{"formula": "gaseous MoOI4", "case": "10 Pa in 100 Pa of N2", "xc": "unimolecular rate theory on r2SCAN-D4//PBE0-D3(BJ)", "remark": "the same calculation in ωB97M-V missed its lab check on main-group rates", "log10 of the upper limit to the total single-step unimolecular decomposition rate in s⁻¹ at 100 °C": 2.1, "log10 of the upper limit to the total single-step unimolecular decomposition rate in s⁻¹ at 200 °C": 3.9, "log10 of the upper limit to the total single-step unimolecular decomposition rate in s⁻¹ at 300 °C": 4.9, "log10 of the upper limit to the total single-step unimolecular decomposition rate in s⁻¹ at 400 °C": 5.5}
{"formula": "gaseous WO2Br2", "case": "10 Pa in 100 Pa of N2", "xc": "unimolecular rate theory on CCSD(T)//PBE0-D3(BJ)", "remark": "the same calculation in ωB97M-V missed its lab check on main-group rates", "log10 of the upper limit to the total single-step unimolecular decomposition rate in s⁻¹ at 100 °C": -36.3, "log10 of the upper limit to the total single-step unimolecular decomposition rate in s⁻¹ at 200 °C": -25.5, "log10 of the upper limit to the total single-step unimolecular decomposition rate in s⁻¹ at 300 °C": -18.5, "log10 of the upper limit to the total single-step unimolecular decomposition rate in s⁻¹ at 400 °C": -13.8}
{"formula": "gaseous WO2F2", "case": "10 Pa in 100 Pa of N2", "xc": "unimolecular rate theory on PBE0-D3(BJ)", "remark": "the same calculation in ωB97M-V missed its lab check on main-group rates", "log10 of the upper limit to the total single-step unimolecular decomposition rate in s⁻¹ at 100 °C": -62.4, "log10 of the upper limit to the total single-step unimolecular decomposition rate in s⁻¹ at 200 °C": -45.8, "log10 of the upper limit to the total single-step unimolecular decomposition rate in s⁻¹ at 300 °C": -35.1, "log10 of the upper limit to the total single-step unimolecular decomposition rate in s⁻¹ at 400 °C": -27.7}
{"formula": "gaseous MoCl3", "case": "10 Pa in 100 Pa of N2", "xc": "unimolecular rate theory on ωB97M(2)//PBE0-D3(BJ)", "remark": "the same calculation in ωB97M-V missed its lab check on main-group rates", "log10 of the upper limit to the total single-step unimolecular decomposition rate in s⁻¹ at 100 °C": -39.6, "log10 of the upper limit to the total single-step unimolecular decomposition rate in s⁻¹ at 200 °C": -28.6, "log10 of the upper limit to the total single-step unimolecular decomposition rate in s⁻¹ at 300 °C": -21.5, "log10 of the upper limit to the total single-step unimolecular decomposition rate in s⁻¹ at 400 °C": -16.5}
{"formula": "gaseous Co(Me-amd)2", "case": "10 Pa in 100 Pa of N2, Me-amd: N,N'-dimethylacetamidinate", "xc": "unimolecular rate theory on r2SCAN-D4//PBE0-D3(BJ)", "remark": "the same calculation in ωB97M-V missed its lab check on main-group rates; a ground state's spin is unsure", "log10 of the upper limit to the total single-step unimolecular decomposition rate in s⁻¹ at 100 °C": -16.0, "log10 of the upper limit to the total single-step unimolecular decomposition rate in s⁻¹ at 200 °C": -8.9, "log10 of the upper limit to the total single-step unimolecular decomposition rate in s⁻¹ at 300 °C": -4.2, "log10 of the upper limit to the total single-step unimolecular decomposition rate in s⁻¹ at 400 °C": -0.7, "temperature for an upper-limit total one-step unimolecular decomposition rate of 0.01 s⁻¹ [°C]": 360}
{"formula": "gaseous CH3N(CH3)CCH", "case": "10 Pa in 100 Pa of N2", "xc": "unimolecular rate theory on ωB97M-V//PBE0-D3(BJ)", "remark": "this method missed its lab check on main-group rates; faster routes may be missing", "log10 of the upper limit to the total single-step unimolecular decomposition rate in s⁻¹ at 100 °C": -20.3, "log10 of the upper limit to the total single-step unimolecular decomposition rate in s⁻¹ at 200 °C": -12.0, "log10 of the upper limit to the total single-step unimolecular decomposition rate in s⁻¹ at 300 °C": -6.6, "log10 of the upper limit to the total single-step unimolecular decomposition rate in s⁻¹ at 400 °C": -3.0, "temperature for an upper-limit total one-step unimolecular decomposition rate of 0.01 s⁻¹ [°C]": 435}
{"formula": "gaseous CF2CCHC(CF2)OH", "case": "10 Pa in 100 Pa of N2", "xc": "unimolecular rate theory on ωB97M(2)//PBE0-D3(BJ)", "remark": "the same calculation in ωB97M-V missed its lab check on main-group rates; faster routes may be missing", "log10 of the upper limit to the total single-step unimolecular decomposition rate in s⁻¹ at 100 °C": -30.6, "log10 of the upper limit to the total single-step unimolecular decomposition rate in s⁻¹ at 200 °C": -20.6, "log10 of the upper limit to the total single-step unimolecular decomposition rate in s⁻¹ at 300 °C": -14.1, "log10 of the upper limit to the total single-step unimolecular decomposition rate in s⁻¹ at 400 °C": -9.5, "temperature for an upper-limit total one-step unimolecular decomposition rate of 0.01 s⁻¹ [°C]": 665}
{"formula": "gaseous Mo((CH3)3CN)2Cl2", "case": "10 Pa in 100 Pa of N2", "xc": "unimolecular rate theory on PBE0-D3(BJ)", "remark": "the same calculation in ωB97M-V missed its lab check on main-group rates", "log10 of the upper limit to the total single-step unimolecular decomposition rate in s⁻¹ at 100 °C": -14.4, "log10 of the upper limit to the total single-step unimolecular decomposition rate in s⁻¹ at 200 °C": -7.1, "log10 of the upper limit to the total single-step unimolecular decomposition rate in s⁻¹ at 300 °C": -2.3, "log10 of the upper limit to the total single-step unimolecular decomposition rate in s⁻¹ at 400 °C": 1.0, "temperature for an upper-limit total one-step unimolecular decomposition rate of 0.01 s⁻¹ [°C]": 310}
{"formula": "gaseous Ni(Me-amd)2", "case": "10 Pa in 100 Pa of N2, Me-amd: N,N'-dimethylacetamidinate", "xc": "unimolecular rate theory on r2SCAN-D4//PBE0-D3(BJ)", "remark": "the same calculation in ωB97M-V missed its lab check on main-group rates; the fastest channel needs a change of spin, so may be far slower", "log10 of the upper limit to the total single-step unimolecular decomposition rate in s⁻¹ at 100 °C": -13.4, "log10 of the upper limit to the total single-step unimolecular decomposition rate in s⁻¹ at 200 °C": -7.5, "log10 of the upper limit to the total single-step unimolecular decomposition rate in s⁻¹ at 300 °C": -3.5, "log10 of the upper limit to the total single-step unimolecular decomposition rate in s⁻¹ at 400 °C": -0.3, "temperature for an upper-limit total one-step unimolecular decomposition rate of 0.01 s⁻¹ [°C]": 345}
{"formula": "gaseous SiI3OCH(CH2N(CH3)2)(CH3)", "case": "10 Pa in 100 Pa of N2", "xc": "unimolecular rate theory on r2SCAN-D4//PBE0-D3(BJ)", "remark": "the same calculation in ωB97M-V missed its lab check on main-group rates; faster routes may be missing", "log10 of the upper limit to the total single-step unimolecular decomposition rate in s⁻¹ at 100 °C": -13.7, "log10 of the upper limit to the total single-step unimolecular decomposition rate in s⁻¹ at 200 °C": -7.8, "log10 of the upper limit to the total single-step unimolecular decomposition rate in s⁻¹ at 300 °C": -3.8, "log10 of the upper limit to the total single-step unimolecular decomposition rate in s⁻¹ at 400 °C": -0.7, "temperature for an upper-limit total one-step unimolecular decomposition rate of 0.01 s⁻¹ [°C]": 355}
{"formula": "gaseous Pt(CH3)2(cod)", "case": "10 Pa in 100 Pa of N2, cod: 1,5-cyclooctadiene", "xc": "unimolecular rate theory on ωB97M-V//PBE0-D3(BJ)", "remark": "this method missed its lab check on main-group rates; faster routes may be missing", "log10 of the upper limit to the total single-step unimolecular decomposition rate in s⁻¹ at 100 °C": -12.1, "log10 of the upper limit to the total single-step unimolecular decomposition rate in s⁻¹ at 200 °C": -5.3, "log10 of the upper limit to the total single-step unimolecular decomposition rate in s⁻¹ at 300 °C": -0.9, "log10 of the upper limit to the total single-step unimolecular decomposition rate in s⁻¹ at 400 °C": 2.2, "temperature for an upper-limit total one-step unimolecular decomposition rate of 0.01 s⁻¹ [°C]": 270}
{"formula": "gaseous RuH2(PF3)4", "case": "10 Pa in 100 Pa of N2", "xc": "unimolecular rate theory on ωB97M(2)//PBE0-D3(BJ)", "remark": "the same calculation in ωB97M-V missed its lab check on main-group rates", "log10 of the upper limit to the total single-step unimolecular decomposition rate in s⁻¹ at 100 °C": -6.5, "log10 of the upper limit to the total single-step unimolecular decomposition rate in s⁻¹ at 200 °C": -1.7, "log10 of the upper limit to the total single-step unimolecular decomposition rate in s⁻¹ at 300 °C": 1.6, "log10 of the upper limit to the total single-step unimolecular decomposition rate in s⁻¹ at 400 °C": 4.0, "temperature for an upper-limit total one-step unimolecular decomposition rate of 0.01 s⁻¹ [°C]": 190}